DFT results

Sr<sub>2</sub>RhO<sub>4</sub> (#142), Cu as a dilute alloying solute
functional: r2SCAN
remark: it replaces Rh
heat of solution at saturation: 0.73 eV
change of volume: -1.8 Å³ per solute atom
solute moment: 0.8 μB

tetragonal perovskite SrRuO<sub>3</sub> (#140), dilute fluorine substituting for oxygen (F<sub>O</sub>)
functional: r2SCAN
heat of solution at saturation: 1.39 eV
change of volume: 3.1 Å³ per solute atom